{"formula": "aqueous cleavage of the Hf-O bond of Hf(OH)3-OAl(OH)2(H2O) (a cluster model of doped or mixed HfO2) by HCl", "case": "direct mechanism with no adduct intermediate, 3 additional explicit waters, preformed etchant complex at 1 mol/L", "xc": "r2SCAN-D4/SMD//B3LYP-D4", "remark": "this method missed its lab check; the metal has fewer neighbors than in many solids, so may react far more easily than its film; the metal may hold too few waters; ωB97M-V's barriers on metals are below measured ones; forms with a further bridge, which can be much lower, were left out", "Gibbs free energy of activation ΔG‡ at 25 °C for the greatest climb from the reactants or any previously reached minimum (whether or not on the path) [kJ mol⁻¹]": 53.1, "log10 of the per-bond transition state theory rate in s⁻¹ at 25 °C with 1 M preformed etchant complex": 3.5}
{"formula": "HF attack on a GaCl2(H2O)-NHGa(OH)2(H2O) cluster representing GaN with Ga–N bond rupture in aqueous medium", "case": "3 added explicit waters, c(etchant) = 1 mol/L, via initial addition of the new group to the metal", "xc": "PBE0-D3(BJ)/SMD//B3LYP-D4", "remark": "this method missed its lab check; the metal has fewer neighbors than in many solids, so may react far more easily than its film; the metal may hold too few waters; ωB97M-V's barriers on metals are below measured ones; forms with a further bridge, which can be much lower, were left out", "effective activation Gibbs energy at 25 °C (maximum rise above the lowest preceding minimum, reactants included) [kJ mol⁻¹]": 64.2, "log10 of the Eyring rate constant per bond (s⁻¹) at 25 °C and 1 M etchant": 1.5}
{"formula": "hydrolytic cleavage of the Si-C linkage of SiF3-CH2NH2 by H3O⁺(aq) (cluster model, low-k film as deposited or plasma-treated)", "case": "microsolvated by 3 extra waters, 1 mol/L etchant, associative route", "xc": "ωB97M-V/SMD//B3LYP-D4", "remark": "this method missed its lab check", "Gibbs free energy of activation ΔG‡ at 25 °C for the greatest climb from the reactants or any previously reached minimum (whether or not on the path) [kJ mol⁻¹]": 124.5, "log10 of the Eyring rate constant per bond (s⁻¹) at 25 °C and 1 M etchant": -9.0, "base-10 logarithm of the second-order rate constant per bond in L/(mol·s) from the Eyring equation at 25 °C and infinite dilution": -2.0}
{"formula": "Si-Si bond oxidation by Br2 in water (silicon cluster model Si(SiH3)(OH)2-SiH3)", "case": "microsolvated by 3 additional waters, 1 mol/L etchant, concerted oxidation", "xc": "LC-ωPBE-D3(BJ)/SMD//B3LYP-D4", "remark": "this method missed its lab check", "effective activation Gibbs energy at 25 °C (maximum rise above the lowest preceding minimum, reactants included) [kJ mol⁻¹]": 79.1, "log10 of the Eyring rate constant per bond (s⁻¹) at 25 °C and 1 M etchant": -1.1}
{"formula": "Ge-O bond breaking by HF2⁻(aq) in GeO modeled as a Ge(OH)-OGeOH cluster", "case": "with 3 extra explicit water molecules and 1 M etchant, via an associative route other than the lowest route identified", "xc": "ωB97M-V/C-PCM//B3LYP-D4", "remark": "this method missed its lab check; rough, as a constrained structure stands in for a saddle", "effective activation Gibbs energy at 25 °C (maximum rise above the lowest preceding minimum, reactants included) [kJ mol⁻¹]": 60.3}
{"formula": "oxidation of SiH(SiH3)(OH)-SiH3 (a cluster analogue of silicon) at its Si-Si linkage by H2O2 plus HCl in aqueous media", "case": "microsolvated by 3 additional waters, 1 M etchant with its components preassociated, oxidation via a stepwise route", "xc": "ωB97M-V/C-PCM//B3LYP-D4", "remark": "this method missed its lab check", "effective activation Gibbs energy at 25 °C (maximum rise above the lowest preceding minimum, reactants included) [kJ mol⁻¹]": 96.0, "log10 of the per-bond transition state theory rate in s⁻¹ at 25 °C with 1 M preformed etchant complex": -4.0}
{"formula": "Si–O bond scission in Si(OSiH3)(OH)2-OSiH3, a molecular model of SiO2, via acidic hydrolysis with H3O⁺ in water", "case": "1 extra explicit H2O, 1 M etchant, associative mechanism", "xc": "r2SCAN-D4/SMD//B3LYP-D4", "remark": "this method missed its lab check; with so few waters the barrier may be far off", "effective activation Gibbs energy at 25 °C (maximum rise above the lowest preceding minimum, reactants included) [kJ mol⁻¹]": 83.3, "log10 of the Eyring rate constant per bond (s⁻¹) at 25 °C and 1 M etchant": -1.8}
{"formula": "Si–N bond cleavage by aqueous OH⁻ in the silicon nitride cluster model SiF3-NHSiH3", "case": "no additional explicit waters, 1 M etchant, associative pathway", "xc": "PBE0-D3(BJ)/SMD//B3LYP-D4", "remark": "this method missed its lab check; with so few waters the barrier may be far off; ωB97M-V's Si-N barriers are far below those from measured etch rates", "effective activation Gibbs energy at 25 °C (maximum rise above the lowest preceding minimum, reactants included) [kJ mol⁻¹]": 107.0, "log10 of the Eyring rate constant per bond (s⁻¹) at 25 °C and 1 M etchant": -6.0}